Simulation summary

r2SCAN+rVV10 gives the band of the Si-O stretch of O bonded to Hf and Si (mixed with the Hf-O stretch of O bonded to Hf and Si; one mode per cell) at the reacting site after the step O-H* + Hf(NEtMe)4 → O-Hf(NEtMe)3* + HNEtMe on Si(100)-(2×1):H,OH (one of each per dimer, OH at the same end of every dimer in a row) (lateral cell size 1.2 nm²) (remark: not checked against measurements; this method's intensities are noisy on Si and Ge, and weak ones by twofold or more; the product may have lower forms) an IR intensity per cell with the field normal to the surface of 200 km/mol. DFT-PBEsol gives the band of the symmetric Si-Cl stretch of Cl bonded to Si (mixed with the skeletal bend at SiH bonded to two Cl and O; one mode per cell) at the reacting site after the step O-H* + SiHCl3 → O-SiHCl2* + HCl on amorphous SiO<sub>2</sub> with 4.1 OH/nm² (lateral cell size 1.5 nm²) (remark: not checked against measurements; one small patch, and a learned potential made the glass; the product may have lower forms; less sure, as it couples to atoms that were held) an IR intensity per cell with the field normal to the surface of 0.0 km/mol.